Ru (ruthenium) (space group Fm-3m), Cu replacing Ru at the coherent twin interface with (111) twin plane
functional: r²SCAN
remark: this method missed its lab check; the reference site may not be converged
change in fault energy per 1% of sites, estimated for a dilute random solid solution: 5.1 mJ/m²